Calculated properties

bare monoclinic-phase HfO2 (001) substrate, N atom (bonded to N) of intact adsorbed N2, surface coverage 0.95 nm⁻² | r2SCAN on r2SCAN+rVV10 geometries (remark: the surface is metastable, as it has a lower form) | ground-state QTAIM charge of N: 0.36 e
hydroxylated α-Al2O3(0001), with 15.3 bridging OH per nm², N atom (in C4H13AlNO; bonded to 3 C and Al) of the adsorbed product of the step O-AlH2(NEtMe2)* + H2O → O-AlH(OH)(NEtMe2)* + H2 (earlier: AlH3(NEtMe2) binds at O-H and loses H as H2), coverage 0.73 per nm² | r2SCAN on r2SCAN+rVV10 geometries (remark: the product may have lower forms) | ground-state QTAIM charge of N: -1.17 e | Q_Bader of N (final state, incl. core-hole charge): -1.17 e | number of electrons gained by the adsorbate on core-hole formation from Bader analysis, which overestimates the charge transfer: 0.10
a-InGaZnO4 (6.9 OH/nm²), N atom (in C4H13N2OSn; bonded to 2 C and Sn) of the adsorbed product of the step O-Sn(NMe2)3* + H2O → O-Sn(NMe2)2(OH)* + HNMe2 (earlier: Sn(NMe2)4 binds at O-H and loses NMe2 as HNMe2), surface coverage 0.86 nm⁻² | r2SCAN on r2SCAN+rVV10 geometries (remark: one small patch, and a learned potential made the glass; the surface is metastable, as it has a lower form; the product may have lower forms) | ground-state QTAIM charge of N: -1.24 e | Q_Bader of N (final state, incl. core-hole charge): -1.18 e | number of electrons gained by the adsorbate on core-hole formation from Bader analysis, which overestimates the charge transfer: 0.21
wurtzite gallium nitride, tin–indium complex (Sn_Ga–In_Ga), charge +1, atom: N with 2 Ga at 1.94 to 1.95 Å, 1 Sn at 2.04 Å and 1 In at 2.13 Å, 2.0 Å from the defect | r2SCAN | N Bader charge q (ground state): -1.59 e | change in N Bader charge relative to the perfect crystal: 0.02 e
hexagonal lanthana (P-3m1), zirconium–nitrogen complex (Zr_La–N_O), charge 0, on the O site with 4 La at 2.37 to 2.45 Å, atom: N with 1 Zr at 1.97 Å and 3 La at 2.39 Å, part of the defect | r2SCAN | N Bader charge q (ground state): -1.64 e
β-silicon nitride, titanium–carbon complex (Ti_Si–C_Si), charge -2, atom: N with 1 C at 1.41 Å, 1 Si at 1.69 Å and 1 Ti at 1.92 Å, 1.4 Å from the defect | r2SCAN (remark: the ground state's spin is unsure) | N Bader charge q (ground state): -1.72 e | change in N Bader charge relative to the perfect crystal: 0.59 e
Ir(111) (clean surface), N atom (in C4H12N2Si; bonded to 2 C and Si, and to Ir of the surface) of reacted SiH2(NMe2)2 (split into C4H12N2Si (on Ir) and 2 × H (on Ir)), surface coverage 0.98 nm⁻² | r2SCAN on r2SCAN+rVV10 geometries (remark: other products may be lower) | ground-state QTAIM charge of N: -1.39 e | Q_Bader of N (final state, incl. core-hole charge): -1.28 e | number of electrons gained by the adsorbate on core-hole formation from Bader analysis, which overestimates the charge transfer: 0.71
hexagonal boron nitride, vacancy–magnesium complex (V_B–Mg_B), at the measured lattice, charge -2, atom: N with 1 B at 1.46 Å, 1 N at 1.52 Å and 1 Mg at 1.95 Å, 1.0 Å from the defect | r2SCAN | N Bader charge q (ground state): -1.33 e | change in N Bader charge relative to the perfect crystal: 0.89 e